Computed values

| Crystal | Symmetry | Case | Method | Result |
|---|---|---|---|---|
| MgIn2SiP4 | I-42m | bands: hse06, direction: fastest, kelvin: 300, field: 100, length: 50 | ensemble Monte Carlo (on r2SCAN's valleys corrected by HSE06) | electron peak velocity v$_{peak}$ 0.97 10⁷ cm/s; field E at which electron v$_d$ reaches 90% of v$_{max}$ 29 kV/cm; electron drift velocity reduction from E$_{peak}$ to 2E_peak 3 %; electron drift velocity at 100 kV/cm 0.94 10⁷ cm/s; mean electron energy ⟨E⟩ (F = 100 kV/cm) 0.211 eV; mean electron velocity over the first 50 nm of travel (E = 100 kV/cm) 1.21 10⁷ cm/s |
| RuMo$_2$Te$_4$ | P$\bar{1}$, no. 2 | - | r2SCAN+rVV10 | compression modulus 47 GPa |
| TiFe$_3$ | Fm$\bar{3}$m, no. 225 | - | r2SCAN | E$_f$ -0.12 eV/atom |
| Pr$_5$W$_{10}$Si$_{10}$C$_3$ | Cmmm, no. 65 | - | r2SCAN | ρ 9.88 g/cm³; energy relative to competing phases 27 meV/atom; DOS(E$_F$) 0.39 per eV per atom |
| Li3TaMo2Os2Ir4 | Immm | - | HSE06, intrinsic part, bands filled at 300 K | spin Hall conductivity (HSE06) 296 ħ/e S/cm; collinear spin Hall conductivity from HSE06 with spins parallel to the spin current 93 ħ/e S/cm |
| Au3TaTe4 | P-43m | temperature: 300 | r2SCAN+rVV10 | κ$_L$ along the highest-κ direction at 300 K (r2SCAN, BTE) 1.84 W/m·K; average lattice thermal conductivity κ$_L$ at 300 K without isotope scattering (Boltzmann transport equation, r2SCAN) 1.85 W/m·K; Γ$_{4ph}$/Γ$_{total}$ of heat-carrying phonons at 300 K (r2SCAN, BTE) 20.4 %; cutoff MFP giving half of the total lattice thermal conductivity at 300 K by the BTE with the r2SCAN meta-GGA 91.5 nm; κ$_{ph}$,a (300 K, r2SCAN BTE) 1.84 W/m·K; phonon thermal conductivity along b at 300 K from r²SCAN Boltzmann transport calculations 1.84 W/m·K |
| ordered Hg$_{0.125}$Cd$_{0.875}$S$_2$ | R$\bar{3}$, no. 148 | temperature: 900, bands: hse06, carriers: electrons, doping: 19 | phonons at Γ and the response to a field (r2SCAN+rVV10) | static dielectric constant used in AMSET 14.0; effective polar phonon energy 23 meV |
| Pd$_5$Zn$_2$In$_2$(0001) surface | P$\bar{3}$m1, no. 164 | - | r2SCAN | workfunction 4.43 eV |
| ordered In$_{0.25}$Al$_{0.75}$Sb | I$\bar{4}$2m, no. 121 | temperature: 600, bands: hse06, carriers: electrons, doping: 19 | AMSET without the carriers' screening of phonons (r2SCAN's bands fitted to HSE06's, with spin-orbit coupling) | intrinsic electron–polar-phonon scattering rate at 600 K 23.5 per ps; AMSET thermopower at n = 10¹⁹ cm⁻³ and T = 600 K -375 μV/K |
| Rb$_3$As$_9$P$_2$ | Pbcn, no. 60 | - | r2SCAN | r2SCAN high-frequency relative permittivity 5.07 |
| Ga3AsS3 | Cm | - | Boltzmann equation in r2SCAN+rVV10 | off-diagonal fraction κ$_{OD}$/κ$_L$ at 300 K (BTE, r2SCAN) 0.42 %; anisotropy factor κ$_{lat}$(max)/κ$_{lat}$(min) at T = 300 K from the BTE with the r2SCAN meta-GGA 2.43; smallest eigenvalue of the κ$_L$ tensor at 300 K (r2SCAN-BTE) 7.27 W/m·K; mean fractional phonon linewidth at T = 300 K from r²SCAN Boltzmann transport calculations 0.80 %; average lattice thermal conductivity at 300 K (r2SCAN+rVV10) 12.3 W/m·K |
| Sc$_2$O | P4$_2$/mnm, no. 136 | - | r2SCAN | calculated band gap 0.00 eV |